Simulation summary

Calculations on an O atom (neighbours Zn at 1.82 Å (which has 3 O), Zn at 1.90 Å (4 O), In at 2.14 Å (5 O)) in low-density a-InGaZnO$_4$ (ρ = 5.53 g/cm³) (defect-free, quenched sample 2, 1 eV broadening, energy scale calibrated to ZnO's measured peak) with r²SCAN with a full core hole (remark: such values missed their lab check; a learned potential made the glass) yield an O K-edge onset energy (σ = 0.25 Mb) of 531.56 eV, an O K-edge absorption centroid position in the 528–548 eV window of 538.69 eV, an oxygen K-edge absorption peak energy (1st of 3 peaks) of 533.1 eV, a position of the 2nd of 3 oxygen K-edge absorption peaks of 536.7 eV and a photon energy at the 3rd of 3 O K-edge absorption maxima of 543.4 eV.